Computed values

Formula  System  Functional  Remark  Segregation energy from a substitutional site in bulk Mo (negative if bound) [eV]
Nb at the Σ17 (530)[001] symmetric tilt grain boundary in bcc Mo  substituting on the most compressed Mo site, one solute atom per 0.87 nm²  DFT (r2SCAN)  this method missed its lab check  0.28